First-principles data

Compound  Space group  Case  Method  Theoretical VBM–CBM gap [eV]
barium bismuthate  P-1  -  r2SCAN  0.29
AgCl3Mg  P-31m  +1.2% isotropic strain within the (11-20) plane  optB88-vdW  3.08
Br5CaClMn  P1  -  r2SCANh  1.13
SnTe8Ti2Zr  C2/m  -  rVV10  0.00
Nb5V  C2/m  -  PBEsol  0.00
BaGa2GeIn  Imm2  -  HSE06  0.00
Lu3O12Sc3Ta  R3  -  HSE03  0.00
Y2ErAuZn2  P-3m1  -  HSE12  0.00